DFT results

At the PBE+D3(BJ) level, BiSb3Te6 in P1, #1 shows a length of lattice vector a of 4.298 Å, a b-axis length of 7.455 Å and a cell parameter along the c axis of 10.32 Å.
According to DFT-PBE, the point defect Ca_Na in nitratine (NaNO3) in R-3c, #167 (1 in 8) has a substitution energy of -1.25 eV.
At the DFT-PBEsol level, the (11-20) ordered Sn0.5Ge0.5 surface in P3m1, #156 (8.6 Å film, hydrogen-capped) shows a calculated band gap Eg of 0.51 eV.
At the DFT-PBE level, F substituting for N (site 1 of 3) in Zr6CN3 in R3 (1 in 9) shows a length of lattice vector a of 5.698 Å, a cell parameter along the c axis of 15.89 Å, a mean dopant-site bond length (CN = 6) of 2.406 Å and a lattice volume change on a per-atom basis of 0.894 %.
According to PET-OMat-S (machine-learned potential), the (010) surface of TiVSi4 in Amm2 (6.9 Å film) has a surface energy σ of 1.83 J/m2.
According to DFT (LDA), the (010) surface of Ta2NbCN2 in Amm2 (9.1 Å film) has an average nearest-neighbor distance of 2.040 Å, a film thickness (nucleus to nucleus) of 8.118 Å and a shortest interatomic distance of 1.973 Å.
According to PET-MAD-S 1.6 (machine-learned potential), TlGaTeS in R3m, #160 (remark: doubtful: it includes the strain energy of another functional's geometry) has an E_f of -0.30 eV per atom.
According to DFT-PBEsol, the (11-20) ordered AlP0.2As0.6Sb0.2 surface in R3m, #160 (6.1 Å film) has an IP of 5.16 eV.
At the PET-OMAD-S (machine-learned potential) level, the point defect Ge_Si⁰ (next to 1 Ge, 6 Pt and 1 Si) in ordered PtGe0.375Si0.625 in Cm, #8 (32-atom cell, from the pure elements) shows a ΔEf of 0.39 eV.
At the PBE+D3 level, a (001)-cut slab of CsI (about 12 Å thick, with Ag for the outermost Cs) shows a calculated direct band gap of 0.901 eV.
According to DFT (LDA), P substituting for C in rock-salt ZrC in Fm-3m (1 in 16) has an electronic density of states near the Fermi level (within about 0.4 eV) of 0.178 states/eV per atom.
According to DFT-PBEsol, the (010) Ge2N2O surface in Cmc21, #36 (11.6 Å film) has a surface energy σ of 1.62 J/m2.